When monoclinic Al1 As2 In3 N2 (space group C2) is calculated with LDA, the formation energy is -0.40 eV per atom.

We ran PET-OMat-S (machine-learned potential) on tetragonal Ge1 Sb1 Se4 Y1 (space group I-4m2) and found that its formation energy is -0.74 eV per atom.